Computed values

formula  space group  case  theory  remark  highest-frequency Γ mode without LO–TO splitting [1/cm]
TaCr2Mn  F-43m, no. 216  -  N12  without LO-TO splitting  300
ScV2N  Cmmm, no. 65  -  PBEsol  without LO-TO splitting  679
ZrSn3S7Se  P3m1, no. 156  under +3.38% shear between [11-20] and [1-100]  r2SCAN+D3(BJ)  without LO-TO splitting  358
HfTiMnIr  P4mm, no. 99  -  r2SCAN  without LO-TO splitting  336
Ga3Al3P2Sb4  P3m1, no. 156  -0.75% axial strain in the [11-20] direction  PBEsol  without LO-TO splitting  413
Ta2MoCo  P4/mmm, no. 123  -  BEEF-vdW  without LO-TO splitting  248
WRe2S2Se4  Cm, no. 8  -  rVV10  without LO-TO splitting  388
LuCuO2  P6_3/mmc, no. 194  ε_biax = -1.5% in the (10-10) plane, all other strains zero  r2SCAN+D3(BJ)-ATM  without LO-TO splitting  788